Simulation summary

Formula	Symmetry	System	Theory	Result	observed
BaBOF3	P21/c	at 600 K	r2SCAN meta-GGA	phononic part of the thermal conductivity 1.3 W m⁻¹ K⁻¹; isotopically pure lattice thermal conductivity 1.3 W m⁻¹ K⁻¹; lattice thermal conductivity at a grain size of 100 nm 1.2 W m⁻¹ K⁻¹; phononic thermal diffusivity 0.46 mm²/s; volumetric heat capacity at constant volume 2.85 MJ/(m³ K); heat-capacity-weighted anharmonic phonon linewidth as a percentage of frequency 6.9	-
π-ErBO3	-	at T = 300 K	r2SCAN meta-GGA	κL,a 5.2 W m⁻¹ K⁻¹; lattice thermal conductivity along the b axis 5.2 W m⁻¹ K⁻¹; κL along c 6.3 W m⁻¹ K⁻¹	-
monoclinic Bi3InSn2Se8 (bismuth indium tin selenide)	C2/m, No. 12	at T = 300 K	r2SCAN+rVV10	phononic part of the thermal conductivity 1.0 W m⁻¹ K⁻¹; isotopically pure lattice thermal conductivity 1.0 W m⁻¹ K⁻¹; lattice thermal conductivity at a grain size of 100 nm 0.82 W m⁻¹ K⁻¹; phononic thermal diffusivity 0.70 mm²/s; volumetric heat capacity at constant volume 1.43 MJ/(m³ K); heat-capacity-weighted anharmonic phonon linewidth as a percentage of frequency 4.3	-
hexagonal AuAlS2 (gold aluminum sulfide)	P63/mmc, No. 194	at T = 300 K	r2SCAN meta-GGA	κL,a 14 W m⁻¹ K⁻¹; lattice thermal conductivity along the b axis 14 W m⁻¹ K⁻¹; κL along c 26 W m⁻¹ K⁻¹	-
monoclinic CrPSe4	C2/m, No. 12	at T = 300 K	r2SCAN+rVV10	κL,a 7.8 W m⁻¹ K⁻¹; lattice thermal conductivity along the b axis 5.0 W m⁻¹ K⁻¹; κL along c 1.2 W m⁻¹ K⁻¹	-
1:2 ordered perovskite Ba3MgNb2O9	-	at T = 300 K	r2SCAN meta-GGA	phononic part of the thermal conductivity 5.2 W m⁻¹ K⁻¹; isotopically pure lattice thermal conductivity 5.2 W m⁻¹ K⁻¹; lattice thermal conductivity at a grain size of 100 nm 3.6 W m⁻¹ K⁻¹; phononic thermal diffusivity 2.1 mm²/s; volumetric heat capacity at constant volume 2.45 MJ/(m³ K); heat-capacity-weighted anharmonic phonon linewidth as a percentage of frequency 2.1	-
La2O2Te	P63/mmc	at 600 K	r2SCAN meta-GGA	phononic part of the thermal conductivity 3.5 W m⁻¹ K⁻¹; isotopically pure lattice thermal conductivity 3.5 W m⁻¹ K⁻¹; lattice thermal conductivity at a grain size of 100 nm 2.7 W m⁻¹ K⁻¹; phononic thermal diffusivity 2.0 mm²/s; volumetric heat capacity at constant volume 1.78 MJ/(m³ K); heat-capacity-weighted anharmonic phonon linewidth as a percentage of frequency 5.1	-
orthorhombic BaIn2Se2S2	Cccm, No. 66	at T = 600 K	r2SCAN+rVV10	phononic part of the thermal conductivity 1.3 W m⁻¹ K⁻¹; isotopically pure lattice thermal conductivity 1.3 W m⁻¹ K⁻¹; lattice thermal conductivity at a grain size of 100 nm 0.97 W m⁻¹ K⁻¹; phononic thermal diffusivity 0.92 mm²/s; volumetric heat capacity at constant volume 1.38 MJ/(m³ K); heat-capacity-weighted anharmonic phonon linewidth as a percentage of frequency 5.3	-
La3NiGaS7	P63	at 600 K	r2SCAN meta-GGA	phononic part of the thermal conductivity 1.0 W m⁻¹ K⁻¹; isotopically pure lattice thermal conductivity 1.0 W m⁻¹ K⁻¹; lattice thermal conductivity at a grain size of 100 nm 0.83 W m⁻¹ K⁻¹; phononic thermal diffusivity 0.56 mm²/s; volumetric heat capacity at constant volume 1.78 MJ/(m³ K); heat-capacity-weighted anharmonic phonon linewidth as a percentage of frequency 5.4	-
orthorhombic GeSe2	Fdd2, No. 43	at T = 300 K	r2SCAN+rVV10	κL,a 0.62 W m⁻¹ K⁻¹; lattice thermal conductivity along the b axis 0.52 W m⁻¹ K⁻¹; κL along c 0.29 W m⁻¹ K⁻¹	-
monoclinic Gd5Ru2O12 (gadolinium ruthenium oxide)	C2/m, No. 12	at T = 600 K	r2SCAN meta-GGA	phononic part of the thermal conductivity 4.7 W m⁻¹ K⁻¹; isotopically pure lattice thermal conductivity 4.8 W m⁻¹ K⁻¹; lattice thermal conductivity at a grain size of 100 nm 3.5 W m⁻¹ K⁻¹; phononic thermal diffusivity 1.7 mm²/s; volumetric heat capacity at constant volume 2.86 MJ/(m³ K); heat-capacity-weighted anharmonic phonon linewidth as a percentage of frequency 2.9	-
quartz-type GaAsO4	-	at T = 600 K	r2SCAN meta-GGA	κL,a 1.6 W m⁻¹ K⁻¹; lattice thermal conductivity along the b axis 1.6 W m⁻¹ K⁻¹; κL along c 2.8 W m⁻¹ K⁻¹	-
Sr2ZnCoO2Se2	P3m1	at 600 K	r2SCAN meta-GGA	phononic part of the thermal conductivity 2.6 W m⁻¹ K⁻¹; isotopically pure lattice thermal conductivity 2.6 W m⁻¹ K⁻¹; lattice thermal conductivity at a grain size of 100 nm 2.1 W m⁻¹ K⁻¹; phononic thermal diffusivity 1.3 mm²/s; volumetric heat capacity at constant volume 1.98 MJ/(m³ K); heat-capacity-weighted anharmonic phonon linewidth as a percentage of frequency 3.3	-
orthorhombic BaCaAl4O8 (barium calcium aluminum oxide)	Imm2, No. 44	at T = 300 K	r2SCAN meta-GGA	κL,a 4.1 W m⁻¹ K⁻¹; lattice thermal conductivity along the b axis 4.4 W m⁻¹ K⁻¹; κL along c 4.4 W m⁻¹ K⁻¹	-
rhombohedral ZnSe (zinc selenide)	R3m, No. 160	at T = 300 K	r2SCAN meta-GGA	κL,a 15 W m⁻¹ K⁻¹; lattice thermal conductivity along the b axis 15 W m⁻¹ K⁻¹; κL along c 14 W m⁻¹ K⁻¹	ZnSe (F-43m): thermal conductivity 18 W/(m K) (polycrystal, CVD), thermal conductivity 0.19 W/(cm K) (300 K, lattice part)
tetragonal Ba4SbAsO	I4mm, No. 107	at T = 300 K	r2SCAN+rVV10	κL,a 0.94 W m⁻¹ K⁻¹; lattice thermal conductivity along the b axis 0.94 W m⁻¹ K⁻¹; κL along c 0.66 W m⁻¹ K⁻¹	-
monoclinic DySCl	P21/c, No. 14	at T = 600 K	r2SCAN meta-GGA	κL,a 1.0 W m⁻¹ K⁻¹; lattice thermal conductivity along the b axis 1.4 W m⁻¹ K⁻¹; κL along c 1.6 W m⁻¹ K⁻¹	-
monoclinic ZrMoO4 (zirconium molybdenum oxide)	C2/m, No. 12	at T = 600 K	r2SCAN+U	phononic part of the thermal conductivity 9.5 W m⁻¹ K⁻¹; isotopically pure lattice thermal conductivity 9.6 W m⁻¹ K⁻¹; lattice thermal conductivity at a grain size of 100 nm 7.1 W m⁻¹ K⁻¹; phononic thermal diffusivity 3.0 mm²/s; volumetric heat capacity at constant volume 3.13 MJ/(m³ K); heat-capacity-weighted anharmonic phonon linewidth as a percentage of frequency 4.0	-
cubic PtGeTe	P213, No. 198	at T = 300 K	r2SCAN meta-GGA	phononic part of the thermal conductivity 15 W m⁻¹ K⁻¹; isotopically pure lattice thermal conductivity 15 W m⁻¹ K⁻¹; lattice thermal conductivity at a grain size of 100 nm 6.8 W m⁻¹ K⁻¹; phononic thermal diffusivity 7.7 mm²/s; volumetric heat capacity at constant volume 1.90 MJ/(m³ K); heat-capacity-weighted anharmonic phonon linewidth as a percentage of frequency 0.31	-
monoclinic Ba2GaBiO (barium gallium bismuth oxide)	P21/m, No. 11	at T = 300 K	r2SCAN+rVV10	phononic part of the thermal conductivity 2.1 W m⁻¹ K⁻¹; isotopically pure lattice thermal conductivity 2.1 W m⁻¹ K⁻¹; lattice thermal conductivity at a grain size of 100 nm 1.5 W m⁻¹ K⁻¹; phononic thermal diffusivity 1.7 mm²/s; volumetric heat capacity at constant volume 1.27 MJ/(m³ K); heat-capacity-weighted anharmonic phonon linewidth as a percentage of frequency 1.8	-
triclinic Cr2MoSiO6	P1, No. 1	at T = 600 K	r2SCAN+U	κL,a 5.1 W m⁻¹ K⁻¹; lattice thermal conductivity along the b axis 5.3 W m⁻¹ K⁻¹; κL along c 5.6 W m⁻¹ K⁻¹	-
orthorhombic Ca3BCNCl2	Pnma, No. 62	at T = 300 K	r2SCAN meta-GGA	phononic part of the thermal conductivity 3.2 W m⁻¹ K⁻¹; isotopically pure lattice thermal conductivity 3.3 W m⁻¹ K⁻¹; lattice thermal conductivity at a grain size of 100 nm 2.7 W m⁻¹ K⁻¹; phononic thermal diffusivity 1.8 mm²/s; volumetric heat capacity at constant volume 1.80 MJ/(m³ K); heat-capacity-weighted anharmonic phonon linewidth as a percentage of frequency 1.6	-
rhombohedral Cu3NbTeSe3	R3m, No. 160	at T = 300 K	r2SCAN meta-GGA	phononic part of the thermal conductivity 4.7 W m⁻¹ K⁻¹; isotopically pure lattice thermal conductivity 4.8 W m⁻¹ K⁻¹; lattice thermal conductivity at a grain size of 100 nm 2.6 W m⁻¹ K⁻¹; phononic thermal diffusivity 2.8 mm²/s; volumetric heat capacity at constant volume 1.66 MJ/(m³ K); heat-capacity-weighted anharmonic phonon linewidth as a percentage of frequency 1.4	-
hexagonal MoBr3 (molybdenum bromide)	P63/mcm, No. 193	at T = 300 K	r2SCAN+U+rVV10	phononic part of the thermal conductivity 5.1 W m⁻¹ K⁻¹; isotopically pure lattice thermal conductivity 5.4 W m⁻¹ K⁻¹; lattice thermal conductivity at a grain size of 100 nm 3.7 W m⁻¹ K⁻¹; phononic thermal diffusivity 3.9 mm²/s; volumetric heat capacity at constant volume 1.33 MJ/(m³ K); heat-capacity-weighted anharmonic phonon linewidth as a percentage of frequency 1.2	-
chopinite Mg3(PO4)2	P21/c, No. 14	at T = 600 K	r2SCAN meta-GGA	κL,a 3.3 W m⁻¹ K⁻¹; lattice thermal conductivity along the b axis 4.8 W m⁻¹ K⁻¹; κL along c 3.6 W m⁻¹ K⁻¹	-
rhombohedral KLuS2 (potassium lutetium sulfide)	R-3m, No. 166	at T = 300 K	r2SCAN meta-GGA	phononic part of the thermal conductivity 5.0 W m⁻¹ K⁻¹; isotopically pure lattice thermal conductivity 5.0 W m⁻¹ K⁻¹; lattice thermal conductivity at a grain size of 100 nm 3.4 W m⁻¹ K⁻¹; phononic thermal diffusivity 3.2 mm²/s; volumetric heat capacity at constant volume 1.57 MJ/(m³ K); heat-capacity-weighted anharmonic phonon linewidth as a percentage of frequency 1.7	-
CsRbSnTeS2	C2/m	at 300 K	r2SCAN+rVV10	phononic part of the thermal conductivity 0.52 W m⁻¹ K⁻¹; isotopically pure lattice thermal conductivity 0.52 W m⁻¹ K⁻¹; lattice thermal conductivity at a grain size of 100 nm 0.47 W m⁻¹ K⁻¹; phononic thermal diffusivity 0.48 mm²/s; volumetric heat capacity at constant volume 1.07 MJ/(m³ K); heat-capacity-weighted anharmonic phonon linewidth as a percentage of frequency 6.6	-
monoclinic CaTaF7 (calcium tantalum fluoride)	P21/m, No. 11	at T = 300 K	r2SCAN meta-GGA	phononic part of the thermal conductivity 1.2 W m⁻¹ K⁻¹; isotopically pure lattice thermal conductivity 1.2 W m⁻¹ K⁻¹; lattice thermal conductivity at a grain size of 100 nm 1.1 W m⁻¹ K⁻¹; phononic thermal diffusivity 0.43 mm²/s; volumetric heat capacity at constant volume 2.82 MJ/(m³ K); heat-capacity-weighted anharmonic phonon linewidth as a percentage of frequency 6.5	-
rhombohedral Ca6N2Se3	R-3c, No. 167	at T = 600 K	r2SCAN meta-GGA	κL,a 1.2 W m⁻¹ K⁻¹; lattice thermal conductivity along the b axis 1.2 W m⁻¹ K⁻¹; κL along c 2.0 W m⁻¹ K⁻¹	-
orthorhombic PtGeS	Pca21, No. 29	at T = 600 K	r2SCAN meta-GGA	κL,a 11 W m⁻¹ K⁻¹; lattice thermal conductivity along the b axis 8.9 W m⁻¹ K⁻¹; κL along c 12 W m⁻¹ K⁻¹	-
monoclinic ZnBeTe2 (zinc beryllium telluride)	Cm, No. 8	at T = 600 K	r2SCAN+rVV10	κL,a 6.0 W m⁻¹ K⁻¹; lattice thermal conductivity along the b axis 7.9 W m⁻¹ K⁻¹; κL along c 6.8 W m⁻¹ K⁻¹	-
tetragonal RbTlMgF4 (rubidium thallium magnesium fluoride)	I4mm, No. 107	at T = 300 K	r2SCAN meta-GGA	κL,a 2.0 W m⁻¹ K⁻¹; lattice thermal conductivity along the b axis 2.0 W m⁻¹ K⁻¹; κL along c 0.63 W m⁻¹ K⁻¹	-